With r2SCAN, we obtain for intermetallic CaZnIn2 (space group Cmcm) a bulk modulus of 49 GPa.
Calculations on tetragonal CsAuI3 perovskite (space group I4/mmm) with r²SCAN+rVV10 yield a bulk modulus of 16 GPa.
Calculations on Sc4GaGeN (space group Cmcm) with r2SCAN yield a bulk modulus of 100 GPa.
With r2SCAN, we obtain for BaMnRuAs2 (space group I-4m2) a bulk modulus of 72 GPa.
With r2SCAN, we obtain for Nb2O5 (space group P1) a bulk modulus of 157 GPa.
With r2SCAN, we obtain for BaAg2SiSeS3 (space group P1) a bulk modulus of 42 GPa.
Calculations on the scandium phosphide Sc5P3 (space group P63/mcm) with r2SCAN yield a bulk modulus of 105 GPa.
Calculations on BaCu4TiO(PO4)4 (space group P4212) with r2SCAN yield a bulk modulus of 80 GPa.
With r2SCAN, we obtain for Zr3Ir (space group I-42m) a bulk modulus of 126 GPa.
With r2SCAN, we obtain for intermetallic V2MoCo (space group P4/mmm) a bulk modulus of 218 GPa.
With r²SCAN+U, we obtain for CaCoGe2O6 (space group C2/c) a bulk modulus of 109 GPa.
Calculations on Ba2SiSe4 (space group P21/m) with r²SCAN+rVV10 yield a bulk modulus of 32 GPa.
With r²SCAN+U, we obtain for the cesium thallium iron fluoride Cs2TlFeF6 (space group Fm-3m) a bulk modulus of 40 GPa.
With r2SCAN, we obtain for trigonal lithium hexafluorozirconate a bulk modulus of 66 GPa.
With r2SCAN, we obtain for NbCoSi (space group Pnma) a bulk modulus of 235 GPa.
Calculations on Ta2PtSe2S4 (space group C2/m) with r²SCAN+rVV10 yield a bulk modulus of 46 GPa.
With r2SCAN, we obtain for the vanadium tungsten silicide V5W5Si6 (space group Amm2) a bulk modulus of 248 GPa.
With r2SCAN, we obtain for the ruthenium aluminum silicide Ru4Al3Si (space group R-3m) a bulk modulus of 238 GPa.
Calculations on the zirconium niobium telluride Zr2NbTe6 (space group C2/m) with r²SCAN+rVV10 yield a bulk modulus of 28 GPa.
With r2SCAN, we obtain for LuNiGa2 (space group Cmcm) a bulk modulus of 112 GPa.
Calculations on intermetallic YRhIn2 (space group Cmcm) with r2SCAN yield a bulk modulus of 96 GPa.
With r2SCAN, we obtain for Sc8Ge3Se4S (space group R-3m) a bulk modulus of 84 GPa.
With r²SCAN+rVV10, we obtain for BaCaCdAs2 (space group Cmc21) a bulk modulus of 47 GPa.
With r2SCAN, we obtain for intermetallic Tm2Ni2Al (space group Immm) a bulk modulus of 104 GPa.
Calculations on intermetallic V6MnNi (space group Pm-3) with r2SCAN yield a bulk modulus of 181 GPa.
With r2SCAN, we obtain for intermetallic Nb2V3Ni (space group R-3m) a bulk modulus of 202 GPa.
Calculations on NbVPd4 (space group C2/m) with r2SCAN yield a bulk modulus of 191 GPa.
Calculations on intermetallic Cu6GaSn (space group P-6m2) with r2SCAN yield a bulk modulus of 136 GPa.
With r2SCAN, we obtain for intermetallic Y4IrGa3 (space group Pmm2) a bulk modulus of 79 GPa.
Calculations on intermetallic Ti5InAl4 (space group P4/mmm) with r2SCAN yield a bulk modulus of 118 GPa.
With r2SCAN, we obtain for intermetallic Hf3Fe2Ir (space group P4/mmm) a bulk modulus of 175 GPa.
With r2SCAN, we obtain for intermetallic Ti3Ga7 (space group C2/m) a bulk modulus of 114 GPa.